Simulation summary

crystal  space group  method  remark  enthalpy of mixing ΔH$_{mix}$ from the Pm end members SnGe$_{2}$N$_{4}$ and SnSi$_{2}$N$_{4}$ [meV atom⁻¹]
SnSiGeN$_{4}$  Pm, monoclinic  optB86b-vdW  doubtful: it includes the strain energy of another functional's geometry  -20.08